According to r²SCAN, Bi3Ag3GeS8 in R-3m has a r2SCAN Eg w/o SOC of 0.35 eV.

At the r²SCAN level, Ga3ZnNi3 in R-3m shows a bare plasma frequency ωpl of 6.51 eV, a Fermi velocity vF (rms) of 6.68 ×10⁵ m/s, a ρ0λ product of 8.15 ×10⁻¹⁶ Ω m², an ωp,min of 6.43 eV, a maximum plasma frequency of 6.67 eV and a figure of merit ρλ along the optimal transport axis of 7.77 ×10⁻¹⁶ Ω m².

At the r²SCAN level, TiCeBa2O6 in C2/m shows a Ti–O nearest-neighbor distance of 1.98 Å, a Ce–O nearest-neighbor distance of 2.23 Å and a Ba–O nearest-neighbor distance of 2.86 Å.

At the r²SCAN level, Ga2AgSc in P4/mmm shows a L* (CIELAB colour) of 81, a CIELAB red-green coordinate a* of -1, a CIE 1976 b* coordinate of 2 and a C* of 3.

According to r²SCAN+rVV10, Bi2La5Sb2 in Cmce has a volume per atom of 33.8 Å^3/atom.

According to r²SCAN+rVV10, YbLiFr2Br6 in Fm-3m (remark: One compound that might be among its lowest competing phases, Fr3YbBr6 (structure by analogy, space group C2/c, with 40 atoms in its primitive cell), went uncalculated, so the energy above the hull may be too low) has an energy above the convex hull of 0.0 meV atom⁻¹.

According to r²SCAN, Pd3HfMg in Cm has an interband ε2 averaged over 800–2500 nm of 26.

At the r²SCAN level, Al2Ca3As4 in Pnnm shows a mean net atomic charge of Ca from Bader analysis of 1.44 e, a mean net atomic charge of Al from Bader analysis of 2.00 e and a mean net atomic charge of As from Bader analysis of -2.08 e.

According to r²SCAN + spin-orbit coupling, TcMg2LiN4 in Pmn2_1 has a valence-band spin splitting of 0.00 meV and a CB spin splitting of 0.00 meV.

According to r²SCAN, Y6CP2Te3 in C2/m has a N(EF) including spin-orbit coupling of 0.33 per eV per atom.

At the r²SCAN level, In4Ag3PtBa2 in P-4m2 shows an Ag–In nearest-neighbor distance of 2.73 Å, a Pt–In nearest-neighbor distance of 2.73 Å and a Ba–Pt nearest-neighbor distance of 3.62 Å.

At the r²SCAN shifted to the HSE06 gap level, PtSe in P4_2/mmc shows a RI at 589 nm (polarization ⊥ c) of 3.72 and a refractive index along the c axis at 589 nm of 5.37.